DFT results

Calculations on LaFeSi (#129) (+3% equibiaxial strain in (100)) with r2SCAN+SOC yield a volume of 21.0 Å³ per atom.
Calculations on CaGeTe₂ (#227) with PBEsol yield a calculated Eg of 1.68 eV.
With SevenNet-0 (machine-learned potential), we obtain for Li2YScSe4 (P2/m) a K0 of 45 GPa.
Calculations on Ta2ZnBr6 (C2/m) (on the lattice of Ta2CdBr6) with r2SCAN+D3(BJ) yield a density of states within about 0.2 eV of the Fermi energy of 0.312 states/eV per atom.
Calculations on Cd₂LaInSi (#107) (constrained to the Mg₂LaInSi lattice) with HSE06 yield a density of states within about 0.2 eV of the Fermi energy of 0.446 states/eV per atom.
With evGW0@r2SCAN, we obtain for NaAgTa₂N₄ (#1) a calculated Eg of 2.66 eV.
Calculations on Sr₂UZnO₆ (#225) with PBEsol+U yield a polycrystalline shear modulus in the Voigt-Reuss-Hill approximation of 47.58 GPa, an E_VRH of 127.0 GPa, a C11 of 200.7 GPa, a C12 of 92.23 GPa and a C44 of 43.61 GPa.
Calculations on SrCaO₂ (#164) with r2SCAN yield a volume of 15.3 Å³ per atom.